formula & case & method & remark & result \\
\hline
β-phase Si$_{3}$N$_{4}$ (0001) surface with areal densities of 6.0 NH$_{2}$/nm² and 6.0 NH/nm² & band of the rock of CH3 bonded to N (the 3rd highest in wavenumber of 3 such; 4 modes per cell) at the reacting site after the step N-H* + SiMe2(NMe2)2 → N-SiMe(NMe2)2* + CH4, 1.5 nm² cell & r2SCAN+rVV10 & not checked against measurements; the product may have lower forms & IR intensity per cell with the field normal to the surface 7.5 km/mol \\
(2×1) Si(001) with H termination everywhere else & band of the symmetric Si-H stretch of SiH3 bonded to Ge (one mode per cell) at the reacting site after the step SiH3CH3(g) → SiH3* + CH3* (at neighbouring atoms of two dimers in one row (bare Ge and bare Ge)), 2.4 nm² cell & rev-vdW-DF2 & not checked against measurements; the product may have lower forms & IR intensity per cell with the field normal to the surface 25 km/mol \\
amorphous SiO$_{2}$ with 4.1 OH/nm² & band of the bend of OH bonded to Si (mixed with the Si-O stretch of OH bonded to Si; motion of the slab's own bonds; the 3rd highest in wavenumber of 3 such; one mode per cell) at the reacting site before the step O-H* + O-SiMe2(NMe2)* → (O)2SiMe2* + HNMe2 (earlier: SiMe2(NMe2)2 binds at O-H and loses NMe2 as HNMe2), 1.5 nm² cell & r2SCAN+rVV10 & not checked against measurements; one small patch, and a learned potential made the glass & IR intensity per cell with the field normal to the surface 0.0 km/mol \\
hydroxylated α-Al$_{2}$O$_{3}$(0001) slab bearing 15.3 bridging OH per square nanometer of surface & band of the O-H stretch of OH bonded to two Al (5 modes per cell) at the reacting site after the step O-H* + HfI4 → O-HfI3* + HI, 1.4 nm² cell & DFT-PBEsol & not checked against measurements; the product may have lower forms; rough, from few k-points & in-plane IR intensity per cell (x + y) 720 km/mol \\
Si0.5Ge0.5(100)-(2×1), with one H on each dimer atom & band of the antisymmetric C-H stretch of CH3 bonded to Si (6 modes per cell) at the reacting site after the step Si-H* + SiMe3(NMe2) → Si-SiMe3* + HNMe2, 1.2 nm² cell & r2SCAN+rVV10 & not checked against measurements; this method's intensities are noisy on Si and Ge, and weak ones by twofold or more; one random arrangement of the alloy; the product may have lower forms & IR intensity per cell with the field normal to the surface 16 km/mol \\